Simulation summary

At the r²SCAN+rVV10 level, the (201) surface of Mn2VO5 [Pnma] shows a γ_surf of 0.97 J/m2.
According to GGA-PBEsol, MgHf5N6 [C2/m] has a G of 179 GPa and an elastic modulus of 437 GPa.